DFT results

LDA run on GaAlAsSb (P3m1), (0001) biaxial strain, ε = +1% finished: cell length a = 4.157 Å, cell parameter along the c axis = 6.760 Å, density = 4.815 g/cm^3, average nearest-neighbor distance = 2.494 Å, shortest Ga–X distance (X in the first shell) = 2.444 Å, first-shell Ga bond distance (max.) = 2.581 Å
HSE06@PBE run on Be3MgO4 (Pm) finished: computed minimum direct band gap = 7.415 eV